Simulation summary

SiCO glass without hydrogen (carbon content 9 at.%, represented by Si42C10O64), reaction Si-C + CH3OH → Si-OCH3 + H-C of one molecule with one Si-C bond, lowest among the bonds of this kind examined by r²SCAN on r²SCAN+rVV10 geometries (remark: barely checked against measurements; the glass is a bond-switching model; probably about 0.2 eV too low, to judge by coupled cluster on molecules) => E_TS (vs. free gas + empty glass) 0.60 eV
hydrogenated amorphous silicon carbide (SiC:H) with 42% H (modelled as Si40C44H60), reaction Si-H + HBr → Si-Br + H2 of one molecule with one Si-H bond, at one 1.48 Å bond picked as typical, with the attacked Si bonded to 1 H and 3 C, and the leaving H to 1 Si by r²SCAN+rVV10 (remark: barely checked against measurements; the glass is a bond-switching model; probably about 0.2 eV too low, to judge by coupled cluster on molecules) => E_TS (vs. free gas + empty glass) 1.72 eV, transition-state energy above the molecule's lowest state beside the bond 1.18 eV
Y2Si2O7 (amorphous), reaction Y-O + NH3 → Y-NH2 + H-O of one molecule with one Y-O bond, mean value for 3 representative bonds by r²SCAN on r²SCAN+rVV10 geometries (remark: barely checked against measurements; a learned potential made the glass; probably about 0.2 eV too low, to judge by coupled cluster on molecules; the search is unsure in glasses with a metal; at some sites the attacked bond doesn't fully break) => E_TS (vs. free gas + empty glass) 2.72 eV
dried amorphous SiO2, with strained, exposed Si and 1.4 free OH per nm², reaction O-H* + Si2Cl6 → O-Si(SiCl3)Cl2* + HCl (first ligand exchange; SiCl3 = trichlorosilyl), simulation box cross-sectional area: 1.45 nm2 by RPBE//r²SCAN+rVV10 (remark: r2SCAN+rVV10 missed its lab check on barriers; one patch of a glass that a learned potential made) => relative energy of the TS (separated reactants = 0) 1.57 eV, reverse barrier height measured from the adsorbed product state 0.62 eV
Hf2Si2O5N2 (amorphous), reaction Si-N + H2 → Si-H + H-N of one molecule with one Si-N bond, at one 1.74 Å bond picked as typical, with the attacked Si bonded to 1 O and 3 N, and the leaving N to 2 Si and 1 Hf at angles of 91° and 138° to the bond by rev-vdW-DF2 on r²SCAN+rVV10 geometries (remark: barely checked against measurements; a learned potential made the glass; other bonds change too; probably about 0.2 eV too low, to judge by coupled cluster on molecules; the search is unsure in glasses with a metal; the attacked bond doesn't fully break) => E_TS (vs. free gas + empty glass) 2.62 eV, transition-state energy above the molecule's lowest state beside the bond 2.78 eV
Si52N56H16 model of Si-rich a-SiN:H with 13% hydrogen content, reaction Si-Si + HCl → Si-Cl + H-Si of one molecule with one Si-Si bond, lowest among the bonds of this kind examined by r²SCAN+rVV10 (remark: barely checked against measurements; the glass is a bond-switching model; probably about 0.2 eV too low, to judge by coupled cluster on molecules; the molecule may have easier ways to react; the attacked bond doesn't fully break; a higher saddle may lie on the way) => E_TS (vs. free gas + empty glass) 0.78 eV